Simulation summary

With DD-RSH-CAM, we obtain for the Li_Ca defect in calcium orthogermanate (space group Pnma) (at (0, 0, 0), Wyckoff 4a) (remark: further charges may be stable) a zero-phonon line (ZPL) for electron capture at q = 0 of 4.80 eV, an E_rel (e⁻ capture at q = 0) of 1.56 eV, an average phonon energy ⟨ħω⟩ for electron trapping at a defect of charge 0 of 61 meV, a lower limit on the Huang–Rhys factor for electron capture by a center of charge 0 of 25.6, a classical barrier for nonradiative electron capture in the 0 charge state of 1.70 eV and a luminescence band maximum for radiative capture of an electron by the defect with charge 0 of 3.25 eV. With r²SCAN with HSE06 band edges, we obtain for Br on O's site in bixbyite In2O3 (space group Ia-3) (in the growth that favours it most) (remark: further charges may be stable) a formation energy (E_F = E_g/2) of 1.42 eV. Calculations on Ga migration by the interstitial mechanism in BAs (space group F-43m) (zinc-blende, charge +1) with HSE06 (remark: r2SCAN's barrier changed by -0.38 eV from the smaller supercell to the larger, so it may not be converged in the cell's size; In r2SCAN a form with the displaced host atom further from the guest, or the host further rearranged, lies up to 0.8 eV below the lowest compact form; The lowest form's or the saddle's largest moves, in the smaller cell and then in HSE06, add up to over 0.8 Å, so HSE06's value is less sure) yield a 3D migration barrier of 1.04 eV. Calculations on the B_N defect in magnesium boron nitride (space group P4/mmm) (2g position, fractional coordinates 0, 0, 0.33, growth environment where the defect forms most readily) with r²SCAN with HSE06 band edges (remark: further charges may be stable) yield a formation energy E_f of the defect with charge -1 for a Fermi level at the top of the valence band of 3.76 eV and a formation energy E_f of the defect with charge -2 for a Fermi level at the top of the valence band of 4.51 eV. With r2SCAN, we obtain for cubic Laves phase ZrCo₂(100) surface (a half layer of Zr termination above 2 Co) a specific surface energy of 2.4 J/m^2. Calculations on the V_Ga defect in InGaAlSb₃ (space group Imm2) with r²SCAN+rVV10 with HSE06 band edges yield a zero-phonon line for hole capture in charge state 0 of 0.49 eV, a lattice reorganization energy λ (h⁺ capture, initial q = 0) of 0.23 eV, an average phonon energy for hole capture in charge state 0 of 13 meV, a Huang–Rhys factor (lower bound) for hole capture in the 0 charge state of 18.3 and a classical barrier for nonradiative hole capture in charge state 0 of 0.07 eV. Calculations on the V_O defect in orthorhombic magnesium metasilicate perovskite (position 8d, fractional coordinates 0.2, 0.55, 0.7, growth limit with the lowest E_form for this defect) with r²SCAN with HSE06 band edges yield a formation energy (E_F = E_g/2) of 1.96 eV. Calculations on the C_As defect in BaMgAsF (space group P4/nmm) with r²SCAN with HSE06 band edges yield a (0/−) thermodynamic transition level above the valence band edge of 1.19 eV and a (0/−) thermodynamic transition level below the conduction band edge of 1.01 eV. With r²SCAN+rVV10 with HSE06 band edges, we obtain for the V_Li defect in Li₂In₂SiSe₆ (space group Cc) (at (0, 0.1, 0), Wyckoff 4a) (remark: further charges may be stable) an emission linewidth at 300 K for electron capture by the 0 charge state of 0.50 eV. With r²SCAN+rVV10 with HSE06 band edges, we obtain for a substitutional vanadium impurity at the cadmium site in Cd₃Se₂S (space group Cc) (at (0, 0.08, 0), Wyckoff 4a) a zero-phonon line for hole capture in charge state 0 of 1.49 eV, a lattice reorganization energy λ (h⁺ capture, initial q = 0) of 0.29 eV, an average phonon energy for hole capture in charge state 0 of 27 meV, a Huang–Rhys factor (lower bound) for hole capture in the 0 charge state of 10.7, a classical barrier for nonradiative hole capture in charge state 0 of 1.25 eV and a peak emission energy E_em for hole capture at charge 0 (if radiative) of 1.20 eV. Calculations on ordered CdTe₀.₇₅Se₀.₂₅(100) surface (space group Pmm2) (Cd₂Te₂ termination above Cd₂TeSe, from the bulk band edges) with r²SCAN+rVV10 yield an ionization potential (IP) of 5.6 eV. With r²SCAN with HSE06 band edges, we obtain for the Si_Ga defect in luzonite-type In₀.₂₅Ga₀.₇₅N (in equilibrium with the host's decomposition products) (remark: further charges may be stable) a formation energy (E_F = E_g/2) of -0.53 eV. Calculations on a nearest-neighbor Naᵢ–Mg_Si pair in low quartz (silicon dioxide) with PBE0 yield a (0/−) thermodynamic transition level above the valence band edge of 2.59 eV. Calculations on interstitial H in BaMoO4 (space group P21/m) (in the growth that favours it most) with r²SCAN with HSE06 band edges (remark: further charges may be stable) yield a formation energy E_f of the defect with charge +1 for a Fermi level at the top of the valence band of -2.08 eV, a formation energy E_f of the defect with charge 0 for a Fermi level at the top of the valence band of 2.06 eV and a formation energy E_f of the defect with charge -1 for a Fermi level at the top of the valence band of 5.89 eV. With HSE06, we obtain for a nearest-neighbor V_As–Cu_Ga pair in zincblende gallium(III) arsenide (space group F4̄3m) (remark: v_As can rearrange into a lower defect) a complex binding energy (> 0 is attractive) for E_F at the VBM of 1.50 eV, a complex binding energy (> 0 is attractive) for E_F at midgap of 1.27 eV and a complex binding energy (> 0 is attractive) for neutral defects of 1.84 eV. Calculations on the neutral V_Cu defect in LaCuAl₃ (space group I4mm) (copper chemical potential at its upper limit) with r2SCAN yield a defect formation energy of 1.7 eV.